Simulation summary

According to a mean-field microkinetic model on RPBE//rev-vdW-DF2 (worse than guessing on published processes), thermal atomic layer deposition of Rh on Rh(211) using [RhCl(CO)₂]2 and B₂H₆ (doses: 10 Pa for 2 s then 100 Pa for 10 s, with 5 s purges) (remark: this model missed its lab check; every site acts as a step edge in the model; the model has no sink for the precursor's carbon, so any that stays limits growth; saturation is unsure, as dense layers rebuild the surface; unlimited, CVD-like growth from an endless supply of gas) has a net Rh growth per cycle (100 °C) of 73 atoms/nm², a net Rh growth per cycle (200 °C) of 88 atoms/nm², a net Rh growth per cycle (300 °C) of 1500 atoms/nm² and a net Rh growth per cycle (400 °C) of 25000 atoms/nm².